Simulation summary

Within HSE06, an undercoordinated Ge atom (three bonds to Si, one dangling bond) near the boundary between SiO2 and the (001) surface of relaxed Si0.75Ge0.25 (0.6 Å from interface 2 on the Si0.75Ge0.25 side) (remark: one site in one model) is found to have a net spin moment (charge state -1) of 0.00 μB, a length of the Ge atom's shortest bond, to Si (charge state -1) of 2.462 Å and an intrinsic atomic orbital (IAO) charge of the Ge atom (charge state -1) of -0.33 e.
substitutional defect Al_W in an unsupported 2H-WS2 sheet one monolayer thick was studied in HSE06 (remark: the spin is unsure; such sites, shapes and spins missed their lab check), where its net spin moment (charge +1) equals 2 μB, its net spin moment (charge 0) equals 3 μB and its net spin moment (charge -1) equals 2 μB.